{"compound": "Ir3Si(101) (I4/mcm) on ferric oxide (10-11) (R-3c)", "method": "r²SCAN+rVV10", "remark": "this method failed a lab check: work of separation", "work per unit area to separate the interface into two free surfaces [J/m²]": 2.40}
{"compound": "Fm-3m PbS(100) on Cmce P(010)", "method": "r²SCAN+rVV10", "work per unit area to separate the interface into two free surfaces [J/m²]": 0.419, "d_min (film–substrate) [Å]": 3.34, "interface dipole [eV]": -0.152}
{"compound": "tantalum(110) (Im-3m) on barium metasilicate (001) (P212121)", "method": "r²SCAN+rVV10", "remark": "this method failed a lab check: work of separation", "work per unit area to separate the interface into two free surfaces [J/m²]": 1.08}
{"compound": "Pm-3n Nb3Au(111) on Fm-3m Pd(111)", "method": "r²SCAN+rVV10", "work per unit area to separate the interface into two free surfaces [J/m²]": 4.66, "d_min (film–substrate) [Å]": 2.53, "contact potential difference Φ(Nb3Au) − Φ(Pd) [eV]": -1.37}